First-principles data

crystal & symmetry & method & range-separation parameter of the model dielectric function [Å⁻¹] \\
\hline
Tl2Hg2Se3S & P1 & a fit to the RPA's screening (on r2SCAN's bands) & 1.17 \\